Q: What does LDA give for rhombohedral LiAlPI (space group R3m, No. 160)?
A: The average electron speed at the Fermi level is 2.842 10⁵ m/s.